First-principles data

crystal; symmetry; case; method; E_surf [J/m²]
TaMo2O6; P42nm; (110) facet; r2SCAN+U+rVV10; 1.30